[HSEsol] trigonal SnSc2MgO6(10-10) surface (P-3m1), 8.7 Å film: E_vac − E_CBM = 3.53 eV